First-principles data

At the r2SCAN + T-matrix and Boltzmann transport level, a S dopant on a C site in 4H-silicon carbide (4H structure, h site of the C sublattice, defect charge +2, scattering by free carriers omitted, mean over directions) (remark: this method missed its lab check on dopants that give free carriers; the defect's scattering is probably a little low) shows a concentration of defects at which the phonon thermal conductivity at room temperature falls by 10% of 1.2e+19 cm⁻³ and a concentration of defects at which the phonon thermal conductivity at room temperature falls by 50% of 3.1e+20 cm⁻³.